monoclinic LiInMo₂O₈ (lithium indium molybdate) in P2₁/c, no. 14 / DFT-r2SCAN / mean Bader charge on lithium atoms: 0.92 e / mean Bader charge on indium atoms: 2.09 e / mean Bader charge on molybdenum atoms: 2.75 e / mean Bader charge on oxygen atoms: -1.06 e